Simulation summary

At the DFT (r2SCAN) level, ZrAl3-type Pd3In ([001] axis strained uniaxially by +1.5%) shows a calculated energy band gap of 0.00 eV.
According to hybrid DFT (HSE06), ZrIr in P4/mmm, no. 123 has a calculated energy band gap of 0.00 eV.
At the HSE06+D3(BJ) level, C46H26Br6N8O12 in P-1, no. 2 (at 1 gigapascals) shows a calculated energy band gap of 2.22 eV.
At the hybrid DFT (HSE06) level, Pb3Mg2Se5 in R-3m, no. 166 (same cell size and shape as Pb3Cd2Se5) shows a calculated energy band gap of 0.97 eV.